{"compound": "InSeO3F", "space_group": "P-1, #2", "method": "r2SCAN", "conduction-band effective mass [m0]": 0.73}
{"compound": "Mg5Pt6Al", "space_group": "Immm, #71", "system": "neutral antisite Pt on the Mg sublattice (site 2 of 3), supercell of 24 atoms", "method": "PBEsol", "DOS within ~0.4 eV of EF [states/eV per atom]": 0.256}
{"compound": "Ag2SnSTe2", "space_group": "Cmc21, #36", "method": "r²SCAN+D3(BJ)", "remark": "doubtful: the gap is so narrow that the bands may be inverted", "directional harmonic mean hole mass ⟨1/mh*⟩⁻¹ [m0]": 0.885}
{"compound": "NbCo4Ni", "space_group": "F-43m", "method": "PBEsol", "DOS within ~0.4 eV of EF [states/eV per atom]": 1.460, "spin polarization near EF [%]": -54.43, "largest atomic spin magnetic moment [μ_B]": 1.007}